First-principles data

[harmonic transition-state theory on optB88-vdW//rev-vdW-DF2] the reaction Ru(C6H6)(chd)* + O* → Ru(chd)* + cyclo[CH(O)CHCHCHCHCH]* on Ru(10-15), chd: 1,3-cyclohexadiene (remark: the same calculation in rev-vdW-DF2 missed its lab check on barriers; an earlier saddle may be higher): base-10 logarithm of the per-site forward rate constant in s⁻¹ at 200 °C and unit coverages = -9.2, base-10 logarithm of the per-site forward rate constant in s⁻¹ at 300 °C and unit coverages = -5.3, base-10 logarithm of the per-site forward rate constant in s⁻¹ at 400 °C and unit coverages = -2.5, log10 of the backward rate constant in site⁻¹ s⁻¹ at 300 °C and unit coverages = -9.9
[harmonic transition-state theory on r2SCAN+rVV10//rev-vdW-DF2] CH3CH2CH2C* → CH3CH2CHC* + H* on Al/Sc-terminated Al3Sc(111) (remark: the same calculation in rev-vdW-DF2 missed its lab check on barriers): decadic logarithm of the forward rate coefficient in s⁻¹ at 200 °C = 8.9, decadic logarithm of the forward rate coefficient in s⁻¹ at 300 °C = 9.7, decadic logarithm of the forward rate coefficient in s⁻¹ at 400 °C = 10.3, log10 of the backward rate constant in site⁻¹ s⁻¹ at 300 °C and unit coverages = 5.5
[harmonic transition-state theory on optB88-vdW//rev-vdW-DF2] the reaction IrF4* → IrF3* + F* on Ir(111) (remark: the same calculation in rev-vdW-DF2 missed its lab check on barriers): decadic logarithm of the forward rate coefficient in s⁻¹ at 200 °C = 8.9, decadic logarithm of the forward rate coefficient in s⁻¹ at 300 °C = 9.5, decadic logarithm of the forward rate coefficient in s⁻¹ at 400 °C = 9.9, log10 of the backward rate constant in site⁻¹ s⁻¹ at 300 °C and unit coverages = 4.9
[harmonic transition-state theory on RPBE//rev-vdW-DF2] conversion of the ring species cyclo[C(CHCH3)CHCHCHCH]* to cyclo[C(CHCH3)CCHCHCH]* with release of H* onto Ni/Si-terminated NiSi(111) (remark: the surface itself rearranges): decadic logarithm of the forward rate coefficient in s⁻¹ at 200 °C = -6.0, decadic logarithm of the forward rate coefficient in s⁻¹ at 300 °C = -2.9, decadic logarithm of the forward rate coefficient in s⁻¹ at 400 °C = -0.7, log10 of the backward rate constant in site⁻¹ s⁻¹ at 300 °C and unit coverages = -5.3, log10 of the reactive sticking probability at 300 °C = -13.9
[harmonic transition-state theory on rev-vdW-DF2] OH* → H* + O* on Pt(111) (remark: this method missed its lab check on barriers): decadic logarithm of the forward rate coefficient in s⁻¹ at 200 °C = 3.9, decadic logarithm of the forward rate coefficient in s⁻¹ at 300 °C = 5.5, decadic logarithm of the forward rate coefficient in s⁻¹ at 400 °C = 6.6, log10 of the backward rate constant in site⁻¹ s⁻¹ at 300 °C and unit coverages = 4.3
[harmonic transition-state theory on RPBE//rev-vdW-DF2] SiHBr(ads) → SiH(ads) + Br(ads) on Si-terminated Mo3Si(110): decadic logarithm of the forward rate coefficient in s⁻¹ at 200 °C = 8.4, decadic logarithm of the forward rate coefficient in s⁻¹ at 300 °C = 9.2, decadic logarithm of the forward rate coefficient in s⁻¹ at 400 °C = 9.8, log10 of the backward rate constant in site⁻¹ s⁻¹ at 300 °C and unit coverages = 9.7
[harmonic transition-state theory on RPBE//rev-vdW-DF2] reaction Me-amd* → CH3NC(CH3)NCH2* + H* on Co/Si-terminated CoSi(100), Me-amd: N,N'-dimethylacetamidinate: decadic logarithm of the forward rate coefficient in s⁻¹ at 200 °C = 4.8, decadic logarithm of the forward rate coefficient in s⁻¹ at 300 °C = 6.1, decadic logarithm of the forward rate coefficient in s⁻¹ at 400 °C = 7.1, log10 of the backward rate constant in site⁻¹ s⁻¹ at 300 °C and unit coverages = 9.6
[harmonic transition-state theory on RPBE//rev-vdW-DF2] the reaction CH3Cl* → CH3* + Cl* on Rh(211): decadic logarithm of the forward rate coefficient in s⁻¹ at 200 °C = 5.9, decadic logarithm of the forward rate coefficient in s⁻¹ at 300 °C = 7.1, decadic logarithm of the forward rate coefficient in s⁻¹ at 400 °C = 8.0, log10 of the backward rate constant in site⁻¹ s⁻¹ at 300 °C and unit coverages = -6.2, log10 of the reactive sticking probability at 300 °C = -7.2
[harmonic transition-state theory on optB88-vdW//rev-vdW-DF2] dissociation of adsorbed CHCHO into adsorbed C2H2 and O on Cu(111) (remark: the same calculation in rev-vdW-DF2 missed its lab check on barriers): decadic logarithm of the forward rate coefficient in s⁻¹ at 200 °C = -4.5, decadic logarithm of the forward rate coefficient in s⁻¹ at 300 °C = -1.5, decadic logarithm of the forward rate coefficient in s⁻¹ at 400 °C = 0.6, log10 of the backward rate constant in site⁻¹ s⁻¹ at 300 °C and unit coverages = 4.0
[harmonic transition-state theory on r2SCAN+rVV10//rev-vdW-DF2] reaction MoH2Cp2* + O* → MoH2(cyclo[CCHCHCHCH])(Cp)* + OH* on Mo(321) (remark: the same calculation in rev-vdW-DF2 missed its lab check on barriers; a much lower path may exist): base-10 logarithm of the per-site forward rate constant in s⁻¹ at 200 °C and unit coverages = -12.1, base-10 logarithm of the per-site forward rate constant in s⁻¹ at 300 °C and unit coverages = -7.7, base-10 logarithm of the per-site forward rate constant in s⁻¹ at 400 °C and unit coverages = -4.6, log10 of the backward rate constant in site⁻¹ s⁻¹ at 300 °C and unit coverages = -14.7
[harmonic transition-state theory on r2SCAN+rVV10//rev-vdW-DF2] the reaction RuH2(PF3)4* → RuH2(PF3)3* + PF3* on Al-terminated RuAl(100) (remark: the same calculation in rev-vdW-DF2 missed its lab check on barriers; only an estimate, as no saddle converged): decadic logarithm of the forward rate coefficient in s⁻¹ at 200 °C = 10.2, decadic logarithm of the forward rate coefficient in s⁻¹ at 300 °C = 10.8, decadic logarithm of the forward rate coefficient in s⁻¹ at 400 °C = 11.2, log10 of the reactive sticking probability at 300 °C = -1.2
[harmonic transition-state theory on RPBE//rev-vdW-DF2] NH3* + F* -> NH2* + HF* on Al/Ni-terminated NiAl (110): base-10 logarithm of the per-site forward rate constant in s⁻¹ at 200 °C and unit coverages = -3.4, base-10 logarithm of the per-site forward rate constant in s⁻¹ at 300 °C and unit coverages = -0.8, base-10 logarithm of the per-site forward rate constant in s⁻¹ at 400 °C and unit coverages = 0.9, log10 of the backward rate constant in site⁻¹ s⁻¹ at 300 °C and unit coverages = 9.6
[harmonic transition-state theory on r2SCAN+rVV10//rev-vdW-DF2] CH3CH2CH2* dissociation to CH3CHCH2* + H* on the (110) face of the γ phase of TiAl, Al-terminated (remark: the same calculation in rev-vdW-DF2 missed its lab check on barriers; the slab's lower magnetic state isn't used): decadic logarithm of the forward rate coefficient in s⁻¹ at 200 °C = 4.1, decadic logarithm of the forward rate coefficient in s⁻¹ at 300 °C = 5.6, decadic logarithm of the forward rate coefficient in s⁻¹ at 400 °C = 6.6, log10 of the backward rate constant in site⁻¹ s⁻¹ at 300 °C and unit coverages = 3.9
[harmonic transition-state theory on RPBE//rev-vdW-DF2] TaF5 + AlI2 → TaF4 + AlFI2 reaction with all species adsorbed on Al-terminated Al3Ta(110): base-10 logarithm of the per-site forward rate constant in s⁻¹ at 200 °C and unit coverages = 11.3, base-10 logarithm of the per-site forward rate constant in s⁻¹ at 300 °C and unit coverages = 11.6, base-10 logarithm of the per-site forward rate constant in s⁻¹ at 400 °C and unit coverages = 11.8, log10 of the backward rate constant in site⁻¹ s⁻¹ at 300 °C and unit coverages = 3.8
[harmonic transition-state theory on RPBE//rev-vdW-DF2] surface step CH3CH2CHC(ads) → CH3CHCHC(ads) + H(ads) on CsCl-structured RuSi(110) with mixed Ru/Si termination: decadic logarithm of the forward rate coefficient in s⁻¹ at 200 °C = -1.9, decadic logarithm of the forward rate coefficient in s⁻¹ at 300 °C = 0.6, decadic logarithm of the forward rate coefficient in s⁻¹ at 400 °C = 2.4, log10 of the backward rate constant in site⁻¹ s⁻¹ at 300 °C and unit coverages = 3.9
[harmonic transition-state theory on rev-vdW-DF2] the reaction CH3CH* + O* → CH3C* + OH* on Ni(111) (remark: this method missed its lab check on barriers): base-10 logarithm of the per-site forward rate constant in s⁻¹ at 200 °C and unit coverages = 2.7, base-10 logarithm of the per-site forward rate constant in s⁻¹ at 300 °C and unit coverages = 4.6, base-10 logarithm of the per-site forward rate constant in s⁻¹ at 400 °C and unit coverages = 5.9, log10 of the backward rate constant in site⁻¹ s⁻¹ at 300 °C and unit coverages = 0.7
[harmonic transition-state theory on optB88-vdW//rev-vdW-DF2] the reaction RhF6* + Si* → RhF5* + SiF* on Si-terminated MnP-type RhSi(011) (axes b < a < c) (remark: the same calculation in rev-vdW-DF2 missed its lab check on barriers; the path may rise further; a lower minimum lies just before the saddle; only an estimate, as no saddle converged): base-10 logarithm of the per-site forward rate constant in s⁻¹ at 200 °C and unit coverages = 12.6, base-10 logarithm of the per-site forward rate constant in s⁻¹ at 300 °C and unit coverages = 12.6, base-10 logarithm of the per-site forward rate constant in s⁻¹ at 400 °C and unit coverages = 12.6
[harmonic transition-state theory on r2SCAN+rVV10//rev-vdW-DF2] the reaction SiCl3CH2CHCH2* → CH2CHCH2* + SiCl3* on Si-terminated IrSi(011) (axes b < a < c) (remark: the same calculation in rev-vdW-DF2 missed its lab check on barriers): decadic logarithm of the forward rate coefficient in s⁻¹ at 200 °C = -3.1, decadic logarithm of the forward rate coefficient in s⁻¹ at 300 °C = -0.1, decadic logarithm of the forward rate coefficient in s⁻¹ at 400 °C = 2.0, log10 of the backward rate constant in site⁻¹ s⁻¹ at 300 °C and unit coverages = -12.4, log10 of the reactive sticking probability at 300 °C = -5.8
[harmonic transition-state theory on RPBE//rev-vdW-DF2] reaction TiI4* + SiCl3* → TiI3* + SiCl3I* on the Si-terminated C54-TiSi2(111) surface (remark: close to its periodic image, so may depend on the cell's size; only an estimate, as no saddle converged; further bonds break past the saddle): base-10 logarithm of the per-site forward rate constant in s⁻¹ at 200 °C and unit coverages = 0.6, base-10 logarithm of the per-site forward rate constant in s⁻¹ at 300 °C and unit coverages = 2.6, base-10 logarithm of the per-site forward rate constant in s⁻¹ at 400 °C and unit coverages = 4.0, log10 of the backward rate constant in site⁻¹ s⁻¹ at 300 °C and unit coverages = 2.9
[harmonic transition-state theory on r2SCAN+rVV10//rev-vdW-DF2] the reaction Al(CH3)(Cp)* → Al(CH3)* + (Cp)* on Al/Rh-terminated RhAl(110) (remark: the same calculation in rev-vdW-DF2 missed its lab check on barriers): decadic logarithm of the forward rate coefficient in s⁻¹ at 200 °C = 9.7, decadic logarithm of the forward rate coefficient in s⁻¹ at 300 °C = 10.3, decadic logarithm of the forward rate coefficient in s⁻¹ at 400 °C = 10.8, log10 of the backward rate constant in site⁻¹ s⁻¹ at 300 °C and unit coverages = 9.7
[harmonic transition-state theory on r2SCAN+rVV10//rev-vdW-DF2] SiI2CH2CHCH2(ads) → SiICH2CHCH2(ads) + I(ads) on Si-terminated NiSi2(111) (remark: the same calculation in rev-vdW-DF2 missed its lab check on barriers): decadic logarithm of the forward rate coefficient in s⁻¹ at 200 °C = 6.9, decadic logarithm of the forward rate coefficient in s⁻¹ at 300 °C = 7.9, decadic logarithm of the forward rate coefficient in s⁻¹ at 400 °C = 8.6, log10 of the backward rate constant in site⁻¹ s⁻¹ at 300 °C and unit coverages = 4.2
[harmonic transition-state theory on r2SCAN+rVV10//rev-vdW-DF2] reaction cyclo[CH2CH2CH2CH2CHCH]* → cyclo[CH2CH2CH2CHCHCH]* + H* on Si-terminated TiSi(210) (axes b < c < a) (remark: the same calculation in rev-vdW-DF2 missed its lab check on barriers): decadic logarithm of the forward rate coefficient in s⁻¹ at 200 °C = 5.7, decadic logarithm of the forward rate coefficient in s⁻¹ at 300 °C = 6.7, decadic logarithm of the forward rate coefficient in s⁻¹ at 400 °C = 7.5, log10 of the backward rate constant in site⁻¹ s⁻¹ at 300 °C and unit coverages = 9.0, log10 of the reactive sticking probability at 300 °C = -2.4
[harmonic transition-state theory on r2SCAN+rVV10//rev-vdW-DF2] the reaction cyclo[C(CH2CH3)(SiCl2)CHCHCHCH]* → (EtCp)* + SiCl2* on Ni-terminated δ-Ni2Si(100) (axes b < a < c) (remark: the same calculation in rev-vdW-DF2 missed its lab check on barriers): decadic logarithm of the forward rate coefficient in s⁻¹ at 200 °C = -1.0, decadic logarithm of the forward rate coefficient in s⁻¹ at 300 °C = 1.8, decadic logarithm of the forward rate coefficient in s⁻¹ at 400 °C = 3.7, log10 of the backward rate constant in site⁻¹ s⁻¹ at 300 °C and unit coverages = -1.6
[harmonic transition-state theory on r2SCAN+rVV10//rev-vdW-DF2] CH2C(CH2)NCH(ads) → CH2C(CH2)N(ads) + CH(ads) on CoSi2(111) with Si termination (remark: the same calculation in rev-vdW-DF2 missed its lab check on barriers): decadic logarithm of the forward rate coefficient in s⁻¹ at 200 °C = 4.1, decadic logarithm of the forward rate coefficient in s⁻¹ at 300 °C = 5.6, decadic logarithm of the forward rate coefficient in s⁻¹ at 400 °C = 6.7, log10 of the backward rate constant in site⁻¹ s⁻¹ at 300 °C and unit coverages = 6.3